rev-vdW-DF2 predicts that Ba2IrPtGe in P4/nmm has a DOS within ~0.4 eV of E_F of 0.413 states/eV per atom.

HSE06 gives the (001) face of IrGa2O6 in Pnnm (12.5 Å thick) a calculated band gap of 0.00 eV.

r²SCAN predicts that an I atom occupying a Se lattice site (ISe) (site 2 of 4) in TaMo4S6Se4 in Cm (1/8 substitution) has a DOS within ~0.4 eV of E_F of 0.147 states/eV per atom.

MACE-MPA-0 (machine-learned potential) predicts that Ni2Co3Cu3Al8 in Amm2 has a transverse wave speed c_T in a polycrystalline solid of 3.357 km/s and an elastic-constant Debye temperature T_D of 486.1 K.

HSE06 gives the (110) surface of IrPt8 in I4/mmm (17.6 Å film) a calculated band gap of 0.00 eV.

PBEsol gives the (010) face of Ta11W in Cmmm (6.9 Å thick) a DOS within ~0.2 eV of E_F of 1.255 states/eV per atom.

r²SCAN+rVV10 predicts that a neutral vacant Cr site (VCr) in CrSeBr in P3m1 (periodic cell with 27 atoms) (remark: doubtful) has a total spin magnetic moment of the cell of 21 Bohr magnetons and a maximum local spin moment of 3.076 Bohr magnetons.

HSE06 predicts that LaPtRhGe2 in P4/nmm (remark: doubtful: it includes the strain energy of another functional's geometry) has a formation energy from the elements of -1.14 eV/atom.